Computed values

crystal & symmetry & functional & volume [Å³ per atom] \\
\hline
Al$_{2}$InNP$_{2}$ & P3m1 & PET-OMat-S (machine-learned potential) & 19.1 \\